{"formula": "RuCr₄", "sg": "#87", "xc": "MACE-MPA-0 (machine-learned potential)", "remark": "without LO-TO splitting", "highest-frequency Γ mode without LO–TO splitting [cm⁻¹]": 249}
{"formula": "PtCoSe₄", "sg": "#10", "xc": "optPBE-vdW", "remark": "without LO-TO splitting", "highest-frequency Γ mode without LO–TO splitting [cm⁻¹]": 260}
{"formula": "Cu4MnSe4", "sg": "I-42m", "xc": "PET-OMat-S (machine-learned potential)", "remark": "without LO-TO splitting", "highest-frequency Γ mode without LO–TO splitting [cm⁻¹]": 234}
{"formula": "Ca3Al2Ge4", "sg": "C2/m", "xc": "PET-OMat-S (machine-learned potential)", "remark": "without LO-TO splitting", "highest-frequency Γ mode without LO–TO splitting [cm⁻¹]": 301}
{"formula": "FePt4Ni4", "sg": "I4/mmm", "xc": "MACE-MPA-0 (machine-learned potential)", "remark": "without LO-TO splitting", "highest-frequency Γ mode without LO–TO splitting [cm⁻¹]": 242}
{"formula": "Al₂CuNi₃", "sg": "#123", "xc": "PET-OMat-S (machine-learned potential)", "remark": "without LO-TO splitting", "highest-frequency Γ mode without LO–TO splitting [cm⁻¹]": 353}
{"formula": "PdSrSb", "sg": "#187", "xc": "PBEsol", "remark": "without LO-TO splitting", "highest-frequency Γ mode without LO–TO splitting [cm⁻¹]": 197}
{"formula": "InLi₂RbCl₆", "sg": "#148", "xc": "PET-OMAD-S+D3(BJ) (machine-learned potential)", "remark": "without LO-TO splitting", "highest-frequency Γ mode without LO–TO splitting [cm⁻¹]": 329}
{"formula": "InHf₄C₂Sb", "sg": "#187", "xc": "PET-OMat-S (machine-learned potential)", "remark": "without LO-TO splitting", "highest-frequency Γ mode without LO–TO splitting [cm⁻¹]": 579}
{"formula": "SnGe₄S₃Te₂", "sg": "#160", "xc": "PET-OMAD-S (machine-learned potential)", "remark": "without LO-TO splitting", "highest-frequency Γ mode without LO–TO splitting [cm⁻¹]": 244}
{"formula": "Mn2Ga2Si", "sg": "P-3m1", "xc": "PBEsol", "remark": "without LO-TO splitting", "highest-frequency Γ mode without LO–TO splitting [cm⁻¹]": 398}
{"formula": "ZnNiIrBa", "sg": "#160", "xc": "PBEsol", "remark": "without LO-TO splitting", "highest-frequency Γ mode without LO–TO splitting [cm⁻¹]": 243}